Relaxed structures from a DFT study of the aqueous cleavage of the Si-H bond of SiH(SiH3)(OH)-H (a cluster model of silicon) by HF2⁻; 3 further explicit waters

They can include metastable forms and fragments. Learned potentials proposed many of the starting structures.

The reactants' complex (2 F, 13 H, 4 O and 2 Si atoms, charge -1, singlet), relaxed in B3LYP-D4 in a continuum of water:
21
pbc="F F F"
O -0.195 -1.362 0.98
Si -1.405 -0.933 2.038
Si -2.103 1.295 1.74
H -0.959 -1.129 3.445
F 2.041 -0.017 1.132
F 2.494 1.023 -0.852
O 2.045 -0.929 -2.673
O -0.079 1.757 -1.591
O -0.609 -1.033 -1.788
H 0.664 -0.865 1.043
H -2.526 -1.867 1.767
H -0.952 2.228 1.856
H -2.738 1.486 0.41
H -3.099 1.646 2.79
H 2.274 0.498 0.17
H 2.304 -0.23 -2.028
H 2.6 -1.692 -2.452
H -0.409 0.837 -1.687
H 0.855 1.624 -1.329
H 0.305 -1.118 -2.143
H -0.51 -1.221 -0.829

The products' complex (2 F, 13 H, 4 O and 2 Si atoms, charge -1, singlet), relaxed in B3LYP-D4 in a continuum of water:
21
pbc="F F F"
O 1.393 0.681 0.832
Si 1.684 0.44 -0.825
Si 0.45 -1.202 -1.984
H -0.053 3.017 2.272
F 0.489 1.711 -1.228
F 2.855 -0.786 -0.42
O -2.143 1.493 -0.413
O 0.133 -1.388 2.104
O -2.277 -1.01 0.834
H 0.777 1.408 1.014
H 2.736 1.269 -1.469
H 0.2 -2.394 -1.122
H 1.229 -1.701 -3.157
H -0.873 -0.764 -2.512
H -0.641 2.834 1.823
H -1.219 1.584 -0.72
H 0.665 -0.676 1.671
H 0.56 -2.216 1.839
H -1.414 -1.204 1.279
H -2.378 -1.707 0.168
H -2.173 0.609 0.017

An intermediate (2 F, 13 H, 4 O and 2 Si atoms, charge -1, singlet), relaxed in B3LYP-D4 in a continuum of water:
21
pbc="F F F"
O -0.994 -1.7 -2.639
Si 0.148 -0.845 -1.476
Si -1.519 -0.359 0.12
H 0.506 0.191 -2.478
F 1.409 -0.077 -0.335
F -1.835 -3.885 -2.143
O 1.46 2.56 0.2
O 0.963 2.231 2.891
O 1.632 -0.478 2.388
H -1.703 -1.148 -3.005
H 0.929 -2.101 -1.376
H -1.285 0.919 0.849
H -2.875 -0.277 -0.495
H -1.587 -1.435 1.152
H -1.482 -2.933 -2.356
H 0.736 2.978 -0.29
H 1.43 1.612 -0.064
H 1.082 2.437 1.931
H 0.009 2.308 3.045
H 1.588 -0.429 1.412
H 1.387 0.43 2.67
